Calculated properties

## Pt4Pd5Ge4 (P-1)
MS2 results
near-Fermi-level density of states (DOS, window half-width ≈ 0.4 eV): 0.338 states/eV per atom